Calculated properties

* Cr$_2$O$_3$ (chromium(III) oxide), (010) slab, film thickness ~8 Å: PBEsol (remark: not the ground state) net spin moment 1.20 Bohr magnetons per atom
* barium molybdenum iron phosphide (BaMoFeP$_2$) in I-4m2, No. 119, (100) facet, 3.9 Å thick: r2SCAN net spin moment 0.60 Bohr magnetons per atom
* samarium scandium silicide (SmScSi) in I4/mmm, No. 139: MVS net spin moment 1.98 Bohr magnetons per atom
* zirconium vanadium sulfide (Zr$_3$VS$_8$) in R-3m, No. 166, free-standing 2D crystal, layer number N = 1: r2SCAN+rVV10 net spin moment 0.08 Bohr magnetons per atom
* TiMn2Ga5 in I4/mmm: PBEsol+SOC net spin moment 0.59 Bohr magnetons per atom
* (100) double perovskite SFRO surface in I4/m, No. 87, 11.0 Å thick: BLYP (remark: doubtful) net spin moment 0.30 Bohr magnetons per atom
* MnNi3 in P63/mmc, (0001) surface, 8.1 Å film: HISS net spin moment 1.64 Bohr magnetons per atom
* manganese cobalt silicide (Mn$_2$Co$_3$Si) in Cmmm, No. 65, (010) facet, 17.9 Å thick: PBEsol net spin moment 1.46 Bohr magnetons per atom
* HfVAu$_4$ intermetallic in P4/mmm, No. 123, (101) facet, 12.8 Å thick: LDA net spin moment 0.37 Bohr magnetons per atom
* CoPdNi4 in P4mm: LDA net spin moment 0.73 Bohr magnetons per atom
* HoAu$_2$In intermetallic in Fm-3m, No. 225: WC net spin moment 0.89 Bohr magnetons per atom
* FeIr$_4$Rh$_3$ intermetallic in C2/m, No. 12: optB88-vdW net spin moment 0.38 Bohr magnetons per atom
* Fe3CoNi6 in P21/m, (010) surface, 6.0 Å film: PBEsol net spin moment 1.41 Bohr magnetons per atom
* Zr2CrN3 in Immm, (010) surface, 9.0 Å film: PBEsol net spin moment 0.39 Bohr magnetons per atom
* silver cobalt chloride (AgCoCl$_3$) in Cmc2$_1$, No. 36, free-standing 2D crystal, layer number N = 1: r2SCAN+D3(BJ) (remark: not the ground state) net spin moment 0.60 Bohr magnetons per atom
* Pd$_5$Ni$_2$ intermetallic in I4/mmm, No. 139, (100) facet, 6.7 Å thick: LDA net spin moment 0.37 Bohr magnetons per atom
* NbMnFeAl in F-43m, (110) surface, 4.2 Å film: PBEsol net spin moment 0.73 Bohr magnetons per atom
* Mg$_2$LaPrPt$_2$In$_6$ in Pmm2, No. 25: MVS net spin moment 0.21 Bohr magnetons per atom
* CoPd$_2$ intermetallic in Immm, No. 71, (001) facet, 12.1 Å thick: r2SCAN net spin moment 0.94 Bohr magnetons per atom
* MnPdNi in P-6m2: r2SCAN+rVV10 net spin moment 1.63 Bohr magnetons per atom
* TiAu$_2$ intermetallic in I4/mmm, No. 139: WC net spin moment 0.11 Bohr magnetons per atom
* sodium manganese oxide (NaMn$_3$O$_6$) in C2/m, No. 12: HISS net spin moment 0.80 Bohr magnetons per atom
* CoAg$_3$Cu$_2$ intermetallic in C2/m, No. 12, (100) facet, 12.3 Å thick: PBEsol net spin moment 0.25 Bohr magnetons per atom
* CoNi$_2$ intermetallic, (001) slab, t$_{film}$ ≈ 12 Å, surface ∥ parent {111}_cubic, outermost Ni → Cu: HSE06 net spin moment 1.02 Bohr magnetons per atom
* Cr$_3$Ru intermetallic in P4/mmm, No. 123, (110) facet, 6.0 Å thick: r2SCAN+rVV10 (remark: doubtful: the run may have ended in a false, metastable or unconverged electronic or spin state) net spin moment 1.87 Bohr magnetons per atom
* titanium iron cobalt antimonide (Ti$_2$FeCoSb$_2$) in I-42d, No. 122: WC net spin moment 0.11 Bohr magnetons per atom
* manganese iron boride (MnFeB$_2$) in Amm2, No. 38, (010) facet, 8.7 Å thick: HISS net spin moment 1.43 Bohr magnetons per atom
* Cr$_5$Ir intermetallic in P4/mmm, No. 123, (110) facet, 8.0 Å thick: SOGGA (remark: doubtful) net spin moment 0.27 Bohr magnetons per atom
* lanthanum manganese titanium germanide (LaMnTiGe$_2$) in I-4m2, No. 119, (100) facet, 4.1 Å thick: PBEsol (remark: doubtful) net spin moment 0.23 Bohr magnetons per atom
* MnCuGa intermetallic in P-6m2, No. 187, (11-20) facet, 4.1 Å thick: HSEsol net spin moment 1.37 Bohr magnetons per atom
* Ce$_2$Pd$_2$Cd intermetallic in P4/mbm, No. 127: PBEsol+SOC net spin moment 0.21 Bohr magnetons per atom
* titanium vanadium oxide (TiVO$_4$) in C222$_1$, No. 20, (110) facet, 13.8 Å thick: PBEsol net spin moment 0.16 Bohr magnetons per atom